{"formula": "non-crystalline In-Zn oxide of metal composition In:Zn = 1:3", "case": "O atom (bonded to 1 In and 3 Zn; 3.37 Å from the defect) at interstitial H (charge -1; as a hydroxyl; nearest metals In at 2.6 Å, Zn at 2.7 Å, In at 2.7 Å, Zn at 2.9 Å and Zn at 2.9 Å)", "xc": "r2SCAN", "remark": "such values missed their lab check; a learned potential made the glass; it may ionize in a larger cell; metals trap two of the electrons, and in HSE06 such forms are almost never as stable as charge +1; includes a lasting rearrangement of the glass", "¹⁷O quadrupole coupling C_Q (eQV_zz/h) [MHz]": 1.62, "quadrupolar asymmetry parameter η_Q": 0.25}
{"formula": "non-crystalline In-Ga oxide of metal composition In:Ga = 1:5", "case": "O atom (bonded to 3 Ga; 2.89 Å from the defect) at an O vacancy holding one H (charge +1; as H on metal; the missing O was bonded to 3 Ga; nearest metals Ga at 1.7 Å, Ga at 2.1 Å, Ga at 2.2 Å, Ga at 3.4 Å and Ga at 3.6 Å)", "xc": "HSE06 on r2SCAN geometries", "remark": "such values missed their lab check; a learned potential made the glass; the structure isn't a minimum in HSE06", "¹⁷O quadrupole coupling C_Q (eQV_zz/h) [MHz]": 6.28}
{"formula": "amorphous In-Ga-Zn oxide (In:Ga:Zn = 3:1:1)", "case": "O atom (bonded to 3 In at 2.06 to 2.14 Å), defect-free, quenched sample 6", "xc": "r2SCAN with semicore states", "remark": "such values missed their lab check; a learned potential made the glass; the sign means little, as η is near 1", "¹⁷O quadrupole coupling C_Q (eQV_zz/h) [MHz]": 3.71}
{"formula": "In-Ga-Zn oxide (amorphous, 2:3:1 metal atomic ratio)", "case": "O atom (bonded to 1 In and 3 Ga at 1.88 to 2.40 Å), defect-free, quenched sample 3", "xc": "LAK on r2SCAN geometries", "remark": "such values missed their lab check; a learned potential made the glass", "¹⁷O quadrupole coupling C_Q (eQV_zz/h) [MHz]": 3.12}
{"formula": "In-Ga-Zn oxide (amorphous, 1:1:4 metal atomic ratio)", "case": "O atom (bonded to 1 In and 3 Zn; 2.97 Å from the defect) at interstitial H (charge -1; as a hydroxyl; nearest metals Zn at 2.5 Å, Zn at 2.7 Å, Zn at 2.8 Å, Zn at 2.8 Å and Ga at 3.0 Å)", "xc": "HSE06 on r2SCAN geometries", "remark": "such values missed their lab check; a learned potential made the glass; metals trap two of the electrons, and in HSE06 such forms are almost never as stable as charge +1", "¹⁷O quadrupole coupling C_Q (eQV_zz/h) [MHz]": 3.23}
{"formula": "non-crystalline In-Ga oxide of metal composition In:Ga = 1:1", "case": "O atom (bonded to 1 In and 2 Ga; 3.09 Å from the defect) at interstitial H (charge +1; as a hydroxyl; nearest metals Ga at 2.5 Å, In at 2.7 Å, In at 2.7 Å, Ga at 2.8 Å and In at 3.1 Å)", "xc": "r2SCAN", "remark": "such values missed their lab check; a learned potential made the glass", "¹⁷O quadrupole coupling C_Q (eQV_zz/h) [MHz]": 5.11, "quadrupolar asymmetry parameter η_Q": 0.84}
{"formula": "non-crystalline In-Zn oxide of metal composition In:Zn = 2:1", "case": "O atom (bonded to 3 In; to 3 In and 1 Zn without the defect; 3.60 Å from the defect) at two interstitial H from a split H2 (charge 0; as one H on metal and a hydroxyl; the metals nearest to either H are Zn at 1.6 Å, Zn at 1.7 Å, In at 2.6 Å, Zn at 2.6 Å and In at 2.6 Å)", "xc": "HSE06 on r2SCAN geometries", "remark": "such values missed their lab check; a learned potential made the glass", "¹⁷O quadrupole coupling C_Q (eQV_zz/h) [MHz]": 4.53}
{"formula": "non-crystalline Ga-Zn oxide of metal composition Ga:Zn = 1:1", "case": "O atom (bonded to 2 Ga and 1 Zn; 2.97 Å from the defect) at an O vacancy holding one H (charge -1; as H on metal; the missing O was bonded to 2 Ga and 1 Zn; nearest metals Zn at 1.7 Å, Ga at 1.9 Å, Zn at 2.5 Å, Zn at 3.0 Å and Ga at 3.1 Å)", "xc": "r2SCAN", "remark": "such values missed their lab check; a learned potential made the glass; metals trap two of the electrons; includes a lasting rearrangement of the glass", "¹⁷O quadrupole coupling C_Q (eQV_zz/h) [MHz]": 4.75, "quadrupolar asymmetry parameter η_Q": 0.27}
{"formula": "low-density a-InGaZnO4 model with ρ = 5.53 g·cm⁻³", "case": "O atom (bonded to 1 In, 1 Ga and 1 Zn; 3.30 Å from the defect) at an O vacancy with one H 2.7 Å away (charge -1; as H on metal; the missing O was bonded to 2 In and 1 Zn; the metals nearest to the vacant site are Zn at 1.7 Å, In at 1.7 Å, In at 2.3 Å, Zn at 3.2 Å and In at 3.3 Å)", "xc": "LAK on r2SCAN geometries", "remark": "such values missed their lab check; a learned potential made the glass; metals trap two of the electrons, and in HSE06 such forms are almost never as stable as charge +1", "¹⁷O quadrupole coupling C_Q (eQV_zz/h) [MHz]": 3.73}
{"formula": "In-Ga-Zn oxide (amorphous, 5:1:3 metal atomic ratio)", "case": "O atom (bonded to 3 In; 2.94 Å from the defect) at an O vacancy with one H 2.5 Å away (charge -1; as H on metal; the missing O was bonded to 2 In, 1 Ga and 1 Zn; the metals nearest to the vacant site are In at 1.8 Å, In at 1.9 Å, In at 2.7 Å, In at 3.3 Å and Ga at 3.6 Å)", "xc": "LAK on r2SCAN geometries", "remark": "such values missed their lab check; a learned potential made the glass; it may ionize in a larger cell; metals trap two of the electrons, and in HSE06 such forms are almost never as stable as charge +1", "¹⁷O quadrupole coupling C_Q (eQV_zz/h) [MHz]": 5.12}
{"formula": "amorphous In-Ga-Zn oxide (In:Ga:Zn = 1:1:2)", "case": "O atom (bonded to 3 In and 1 Ga; 3.63 Å from the defect) at interstitial H (charge +1; as a hydroxyl; nearest metals Ga at 2.5 Å, In at 2.7 Å, Zn at 2.7 Å, Zn at 2.7 Å and Zn at 2.9 Å)", "xc": "LAK on r2SCAN geometries", "remark": "such values missed their lab check; a learned potential made the glass", "¹⁷O quadrupole coupling C_Q (eQV_zz/h) [MHz]": -2.55}
{"formula": "non-crystalline Ga2O3", "case": "O atom (bonded to 2 Ga; 3.05 Å from the defect) at an O vacancy holding one H (charge -1; as H on metal; the missing O was bonded to 3 Ga; nearest metals Ga at 1.6 Å, Ga at 1.9 Å, Ga at 2.1 Å, Ga at 3.2 Å and Ga at 3.4 Å)", "xc": "HSE06 on r2SCAN geometries", "remark": "such values missed their lab check; a learned potential made the glass; metals trap two of the electrons", "¹⁷O quadrupole coupling C_Q (eQV_zz/h) [MHz]": -6.34}
{"formula": "amorphous In-Ga-Zn oxide (In:Ga:Zn = 2:1:3)", "case": "O atom (bonded to 2 In and 2 Zn; to 1 In and 3 Zn without the defect; 3.74 Å from the defect) at an O vacancy (charge +2; the missing O was bonded to 1 Ga and 3 Zn; nearest metals Zn at 2.3 Å, Zn at 2.4 Å, Zn at 2.6 Å, Ga at 3.0 Å and Zn at 3.4 Å)", "xc": "r2SCAN", "remark": "such values missed their lab check; a learned potential made the glass", "¹⁷O quadrupole coupling C_Q (eQV_zz/h) [MHz]": 2.29, "quadrupolar asymmetry parameter η_Q": 0.82}
{"formula": "amorphous Ga-Zn oxide (Ga:Zn = 1:2)", "case": "O atom (bonded to 1 Ga and 2 Zn; 3.38 Å from the defect) at an O vacancy (charge 0; the missing O was bonded to 3 Ga; nearest metals Ga at 1.4 Å, Ga at 1.7 Å, Ga at 2.4 Å, Zn at 3.4 Å and Zn at 3.7 Å)", "xc": "HSE06 on r2SCAN geometries", "remark": "such values missed their lab check; a learned potential made the glass; includes a lasting rearrangement of the glass", "¹⁷O quadrupole coupling C_Q (eQV_zz/h) [MHz]": 4.95}
{"formula": "amorphous In-Zn oxide (In:Zn = 1:2)", "case": "O atom (neighbours Zn at 1.95 Å (which has 4 O), Zn at 1.98 Å (4 O), In at 2.04 Å (5 O), Zn at 2.06 Å (4 O); 3.08 Å from the defect) at an O vacancy with one H 3.9 Å away (charge -1; as H on metal; the missing O was bonded to 1 In and 3 Zn; the metals nearest to the vacant site are In at 1.7 Å, Zn at 1.8 Å, In at 2.4 Å, In at 2.5 Å and Zn at 3.2 Å)", "xc": "LAK on r2SCAN geometries", "remark": "such values missed their lab check; a learned potential made the glass; it may ionize in a larger cell; metals trap two of the electrons, and in HSE06 such forms are almost never as stable as charge +1; includes a lasting rearrangement of the glass; the sign means little, as η is near 1", "¹⁷O quadrupole coupling C_Q (eQV_zz/h) [MHz]": 3.22, "quadrupolar asymmetry parameter η_Q": 0.92}
{"formula": "non-crystalline Ga-Zn oxide of metal composition Ga:Zn = 1:5", "case": "O atom (bonded to 1 Ga and 2 Zn; 3.72 Å from the defect) at an O vacancy (charge +2; the missing O was bonded to 1 Ga and 3 Zn; nearest metals Zn at 2.0 Å, Zn at 2.4 Å, Zn at 2.6 Å, Ga at 2.6 Å and Zn at 3.0 Å)", "xc": "LAK on r2SCAN geometries", "remark": "such values missed their lab check; a learned potential made the glass", "¹⁷O quadrupole coupling C_Q (eQV_zz/h) [MHz]": 3.28}
{"formula": "non-crystalline In-Ga oxide of metal composition In:Ga = 1:2", "case": "O atom (bonded to 1 In and 3 Ga; to 1 In and 2 Ga without the defect; 3.26 Å from the defect) at interstitial H (charge +1; as a hydroxyl; nearest metals Ga at 2.3 Å, Ga at 2.7 Å, In at 2.7 Å, Ga at 2.8 Å and Ga at 2.9 Å)", "xc": "HSE06 on r2SCAN geometries", "remark": "such values missed their lab check; a learned potential made the glass; includes a lasting rearrangement of the glass", "¹⁷O quadrupole coupling C_Q (eQV_zz/h) [MHz]": 4.21}
{"formula": "In-Ga-Zn oxide (amorphous, 3:2:1 metal atomic ratio)", "case": "O atom (bonded to 2 In, 1 Ga and 1 Zn; 3.69 Å from the defect) at interstitial H (charge +1; as a hydroxyl; nearest metals Zn at 2.3 Å, Ga at 2.4 Å, In at 2.6 Å, Ga at 3.0 Å and In at 3.0 Å)", "xc": "HSE06 on r2SCAN geometries", "remark": "such values missed their lab check; a learned potential made the glass", "¹⁷O quadrupole coupling C_Q (eQV_zz/h) [MHz]": -2.63}
{"formula": "non-crystalline Ga-Zn oxide of metal composition Ga:Zn = 2:1", "case": "O atom (bonded to 3 Ga; 3.47 Å from the defect) at an O vacancy holding two H (charge 0; as two H on metals; the missing O was bonded to 2 Ga and 2 Zn; nearest metals Zn at 1.7 Å, Ga at 2.0 Å, Ga at 2.2 Å, Zn at 2.4 Å and Zn at 3.5 Å)", "xc": "r2SCAN", "remark": "such values missed their lab check; a learned potential made the glass", "¹⁷O quadrupole coupling C_Q (eQV_zz/h) [MHz]": 4.59, "quadrupolar asymmetry parameter η_Q": 0.35}
{"formula": "In-Ga-Zn oxide (amorphous, 1:3:6 metal atomic ratio)", "case": "O atom (bonded to 2 Ga and 1 Zn at 1.84 to 1.99 Å), defect-free, quenched sample 8", "xc": "LAK on r2SCAN geometries", "remark": "such values missed their lab check; a learned potential made the glass", "¹⁷O quadrupole coupling C_Q (eQV_zz/h) [MHz]": 4.94}
{"formula": "amorphous In-Ga oxide (In:Ga = 3:1)", "case": "O atom (bonded to 4 In; to 3 In without the defect; 3.54 Å from the defect) at an O vacancy with one H 3.6 Å away (charge -1; as H on metal; the missing O was bonded to 3 In and 1 Ga; the metals nearest to the vacant site are Ga at 1.3 Å, In at 1.7 Å, In at 2.6 Å, In at 2.6 Å and In at 3.7 Å)", "xc": "HSE06 on r2SCAN geometries", "remark": "such values missed their lab check; a learned potential made the glass; metals trap two of the electrons, and in HSE06 such forms are almost never as stable as charge +1", "¹⁷O quadrupole coupling C_Q (eQV_zz/h) [MHz]": -2.67}
{"formula": "In-Ga-Zn oxide (amorphous, 2:1:2 metal atomic ratio)", "case": "O atom (bonded to 1 In and 3 Zn; 2.95 Å from the defect) at interstitial H (charge -1; as H on metal; nearest metals Zn at 1.7 Å, Zn at 1.7 Å, In at 3.2 Å, In at 3.2 Å and Zn at 3.5 Å)", "xc": "LAK on r2SCAN geometries", "remark": "such values missed their lab check; a learned potential made the glass; usually not the lowest form at this charge", "¹⁷O quadrupole coupling C_Q (eQV_zz/h) [MHz]": 2.12}
{"formula": "amorphous In-Ga oxide (In:Ga = 2:1)", "case": "O atom (bonded to 2 In and 1 Ga at 1.87 to 2.21 Å), defect-free, quenched sample 4", "xc": "r2SCAN with semicore states", "remark": "such values missed their lab check; a learned potential made the glass", "¹⁷O quadrupole coupling C_Q (eQV_zz/h) [MHz]": 2.99}
{"formula": "non-crystalline In-Zn oxide of metal composition In:Zn = 5:1", "case": "O atom (bonded to 4 In at 2.09 to 2.22 Å), defect-free, quenched sample 3", "xc": "r2SCAN with semicore states", "remark": "such values missed their lab check; a learned potential made the glass", "¹⁷O quadrupole coupling C_Q (eQV_zz/h) [MHz]": -2.77}
{"formula": "amorphous In-Ga-Zn oxide (In:Ga:Zn = 1:3:2)", "case": "O atom (bonded to 1 In, 1 Ga and 2 Zn; 3.16 Å from the defect) at interstitial H (charge -1; as H on metal; nearest metals Ga at 1.6 Å, Zn at 1.8 Å, Ga at 3.1 Å, In at 3.2 Å and Ga at 3.3 Å)", "xc": "r2SCAN", "remark": "such values missed their lab check; a learned potential made the glass; usually not the lowest form at this charge", "¹⁷O quadrupole coupling C_Q (eQV_zz/h) [MHz]": -2.18, "quadrupolar asymmetry parameter η_Q": 0.72}
{"formula": "In-Ga-Zn oxide (amorphous, 10:1:1 metal atomic ratio)", "case": "O atom (bonded to 2 In and 1 Ga; 2.57 Å from the defect) at interstitial H (charge -1; as H on metal; nearest metals In at 1.9 Å, In at 2.0 Å, Zn at 2.5 Å, In at 3.0 Å and In at 3.6 Å)", "xc": "r2SCAN", "remark": "such values missed their lab check; a learned potential made the glass; usually not the lowest form at this charge", "¹⁷O quadrupole coupling C_Q (eQV_zz/h) [MHz]": 4.76, "quadrupolar asymmetry parameter η_Q": 0.45}
{"formula": "non-crystalline In-Zn oxide of metal composition In:Zn = 1:1", "case": "O atom (bonded to 1 In and 3 Zn; 3.34 Å from the defect) at interstitial H (charge -1; as a hydroxyl; nearest metals In at 2.2 Å, Zn at 2.3 Å, Zn at 2.3 Å, Zn at 2.5 Å and Zn at 2.8 Å)", "xc": "HSE06 on r2SCAN geometries", "remark": "such values missed their lab check; a learned potential made the glass; it may ionize in a larger cell; metals trap two of the electrons, and in HSE06 such forms are almost never as stable as charge +1", "¹⁷O quadrupole coupling C_Q (eQV_zz/h) [MHz]": 2.84}
{"formula": "amorphous Ga-Zn oxide (Ga:Zn = 5:1)", "case": "O atom (bonded to 3 Ga; 3.92 Å from the defect) at an O vacancy (charge +2; the missing O was bonded to 3 Ga; nearest metals Ga at 1.9 Å, Ga at 2.6 Å, Ga at 2.8 Å, Ga at 3.0 Å and Ga at 3.0 Å)", "xc": "LAK on r2SCAN geometries", "remark": "such values missed their lab check; a learned potential made the glass; includes a lasting rearrangement of the glass", "¹⁷O quadrupole coupling C_Q (eQV_zz/h) [MHz]": 4.80}